r2SCAN+rVV10 run on molybdite (MoO3), two-dimensional structure, layer count 2 finished: calculated band gap Eg = 2.16 eV [experiment: bulk MoO3 (Pnma): band gap 2.9 eV (crystalline)]